Simulation summary

Task: estimate the optB88-vdW//rev-vdW-DF2 result for an adlayer of Me-amd on Al/Sc-terminated Al3Sc(111) (2.03 nm² cell, Me-amd: N,N'-dimethylacetamidinate) (remark: not checked against measurements).
Answer: Ē_f per adsorbate (θ = 0.5 nm⁻², zero of energy: CH4(g), NH3(g), H2(g)) 2.53 eV, Ē_f per adsorbate (θ = 1.0 nm⁻², zero of energy: CH4(g), NH3(g), H2(g)) 2.52 eV, Ē_f per adsorbate (θ = 1.5 nm⁻², zero of energy: CH4(g), NH3(g), H2(g)) 2.49 eV, Ē_f per adsorbate (θ = 2.0 nm⁻², zero of energy: CH4(g), NH3(g), H2(g)) 2.52 eV, Ē_f per adsorbate (θ = 2.5 nm⁻², zero of energy: CH4(g), NH3(g), H2(g)) 2.64 eV and Ē_f per adsorbate (θ = 3.0 nm⁻², zero of energy: CH4(g), NH3(g), H2(g)) 2.70 eV

Task: estimate the ωB97M-V/SMD//B3LYP-D4 result for the intermediate in the aqueous cleavage of the Si-O bond of Si(CH=CH2)(OH)2-OSiH3 (a cluster model of a low-k film or a silane's monolayer) by HF2⁻ (3 further explicit waters, etchant at 1 mol/L, associative path; at this point: adduct).
Answer: Wiberg bond index (WBI) for the Si-O bond to the departing group 0.56, IAO atomic charge at the Si centre 1.78 e, partial charge on the leaving oxygen from intrinsic atomic orbital analysis -1.04 e and Si–F Wiberg index for the newly created bond 0.41

Q: What does r2SCAN+rVV10//rev-vdW-DF2 give for Ru(acac)2 → Ru(CH3C(O)CHC(CH2)O)(acac) + H (all species adsorbed on Ru(0001)) (acac: acetylacetonate) (remark: this method puts whole depositions too far uphill)?
A: The ΔE of reaction with adsorbates at infinite separation is -0.81 eV.

Task: estimate the PBEsol on r2SCAN geometries result for dissolved Ge in TaC [Fm-3m] (rich limits set by the pure elements or spontaneous vacancies, ignoring other compounds) (remark: the same calculation in r2SCAN missed its lab check).
Answer: equilibrium activation energy Q for diffusion via C vacancies in the Ta-rich limit, measured from its lowest-energy site 3.92 eV and Q (V_C mechanism, equilibrium, C-rich, from the most stable site) 5.21 eV

Q: What does ωB97X-D3(BJ) give for gaseous TaCl4(NH2)⁻ (doublet, anion of: amidotetrachlorotantalum)?
A: The most positive spin population of an individual chlorine atom from Hirshfeld analysis is 0.06 and the Hirshfeld spin population ρ_s(amido) is 0.05.

Task: estimate the r2SCAN+rVV10//rev-vdW-DF2 result for the elementary step HCN* + * → CH* + N* on NbSi2(10-12) with Si termination (remark: the same calculation in rev-vdW-DF2 missed its lab check; the barrier may be far too high, as the path may not begin at the reactant's lowest pose).
Answer: reaction barrier measured from the adsorbed reactant 1.04 eV and transition-state level on the energy profile, with the gas-phase reactant as zero -1.26 eV

Q: What does transition-state theory on ωB97M-V//r2SCAN+rVV10 give for the reaction N-H* + IiPr → N* and (IiPr·H)* (IiPr = 1,3-diisopropylimidazol-2-ylidene) on a-Si3N4 with 4.3 NH2/nm² and 4.3 NH/nm² (2.33 nm² cell, gas at 10 Pa) (remark: r2SCAN+rVV10 missed its lab check on sticking probabilities; its edge-sharing tetrahedra may be unusually reactive; one patch of a glass that a learned potential made; the product can fall back, so it assumes a further step that takes 1 s; the slab has a lower form)?
A: The log10 of the net rate per site in s⁻¹ at 150 °C, ignoring competing reactions is -5.5, the log10 of the net rate per site in s⁻¹ at 250 °C, ignoring competing reactions is -7.1, the log10 of the net rate per site in s⁻¹ at 350 °C, ignoring competing reactions is -8.2 and the log10 of the net rate per site in s⁻¹ at 450 °C, ignoring competing reactions is -9.0.

Task: estimate the r2SCAN+rVV10 result for tetragonal (P42/nmc) HfO2 co-doped with 6.25 at.% La and 3.12 at.% W (cation basis) (stress-free, one quasi-random Hf29La2WO64 cell) (remark: the tetragonal cell is distorted, and is tetragonal only on average).
Answer: effective coordination number of La 7.8, average bond length l_av of La 2.414 Å, effective coordination number of Hf 6.6, average bond length l_av of Hf 2.135 Å, effective coordination number of W 4.5 and average bond length l_av of W 1.843 Å

Task: estimate the DFT-HSE06 result for Al on Si's site next to interstitial F in alpha-quartz SiO2 [P3221] (charge +1, spin 1/2, about C1 symmetry, nucleus: Si with 4 O at 1.59 to 1.66 Å, 1.66 Å from the atom with the most spin) (remark: a lower, rearranged state exists; HSE06, which gave the structure, may spread the hole too far; the isotropic part lacks core polarization).
Answer: ²⁹Si principal hyperfine coupling constant (smallest in magnitude) 22.0 MHz, intermediate-magnitude principal value of the ²⁹Si hyperfine tensor 23.0 MHz and largest-magnitude principal component of A(²⁹Si) 24.0 MHz

Task: estimate the B2GP-PLYP-D3(BJ)//ωB97X-D3(BJ) result for the gas-phase dissociative ionization e⁻ + Sn(OH)(acac) → Sn(acac)⁺ + OH + 2 e⁻ (acac: acetylacetonato) (remark: not checked against measurements).
Answer: minimum energy thermochemically required for the reaction at 0 K 9.62 eV

Task: estimate the a collision-limit estimate on PBE0-D3(BJ) result for the gas-phase reaction SiMe3(CH2Ph) → SiMe3 + CH2Ph (remark: not checked against measurements).
Answer: upper bound on log10(k∞/s⁻¹) at 200 °C -15.6, upper bound on log10(k∞/s⁻¹) at 300 °C -9.4 and upper bound on log10(k∞/s⁻¹) at 400 °C -5.0

Q: What does DFT-r2SCAN give for glide on (111) with slip vector 1/2[1-10] in indium(III) arsenide [F-43m] (in the shuffle set, under 2% compressive biaxial strain in the plane) (remark: not checked against measurements)?
A: The γ_us (normal relaxation only) is 814 mJ/m², the fraction of the full slip at which the generalized stacking fault energy peaks, relaxed only along the normal is 0.5 and the ideal shear strength (atoms relaxed only normal to the slip plane) is 6.46 GPa.

Task: estimate the LAK + Boltzmann transport result for face-centered cubic Rh(100) coated with a thin melt-quenched SiO2 film (layer of 39 atoms per nm², mean of 2 samples, 116 Å² surface cell) (remark: the same calculation in r2SCAN missed its lab check; a learned potential made the layer).
Answer: fraction of drift momentum lost in surface scattering, 1 - p (0 if specular) 0.864 and resistivity size-effect coefficient per surface, Δρ × t, thick-film limit 5.70 μΩ cm nm

Task: estimate the r2SCAN+rVV10 result for an isolated Ru adatom on Mo(110) whose top layer contains Au at a fraction of 1/4 (remark: the added element's arrangement is assumed).
Answer: shortest adatom–Mo bond length at the saddle point of the hop with the lowest activation energy 2.19 Å, adatom height at the transition state of the easiest hop, relative to the clean surface's outermost atom 1.30 Å, Bader charge in the transition state (TS) of the easiest hop -0.31 e and magnitude of the Hirshfeld atomic spin population N↑ − N↓ of the adatom at the easiest hop's saddle point 0.00 Bohr magnetons

Task: estimate the r2SCAN+rVV10 result for adsorption system of InBr3 on hydroxylated Al2O3(0001) (α phase), 15.3 bridging OH nm^-2 (coverage 0.73 per nm², intact) (remark: not checked against measurements; counts from the monomer, though the vapour can be largely dimers).
Answer: E_ad (negative values indicate attraction to the surface) -2.45 eV

Q: What does TASK give for an O vacancy near the interface of amorphous Al2O3 on amorphous InGaZn4O7 (0.7 Å into the amorphous Al2O3 from interface 1, at a site bonded to 2 Al + 1 Zn) (remark: one site in one model; shallow levels aren't counted; includes a wider rearrangement of the stack; a lower structure may be missing)?
A: The equilibrium charge state over the entire bandgap of amorphous InGaZn4O7 is 2 e.